Calculated properties

When a sheet of ordered HfSe1.5S0.5 is calculated with PET-OMAD-S (machine-learned potential), the alloy formation energy referenced to the corresponding HfS2 and HfSe2 sheets is -0.543 meV per atom.
When a sheet of Hf4Se5S3 is calculated with PBE (remark: doubtful: the cell and its end members may not have kept one structure), the alloy formation energy referenced to the corresponding HfS2 and HfSe2 sheets is 1.029 meV per atom.
We ran PET-OMAD-S (machine-learned potential) on a sheet of HfSeS and found that its alloy formation energy referenced to the corresponding HfS2 and HfSe2 sheets is 0.048 meV per atom.
We ran PBEsol on a sheet of ordered HfSe0.25S1.75 (remark: doubtful: the cell and its end members may not have kept one structure) and found that its alloy formation energy referenced to the corresponding HfS2 and HfSe2 sheets is -0.425 meV per atom.
We ran PBE on a sheet of Hf3SeS5 (remark: doubtful: the cell and its end members may not have kept one structure) and found that its alloy formation energy referenced to the corresponding HfS2 and HfSe2 sheets is -0.116 meV per atom.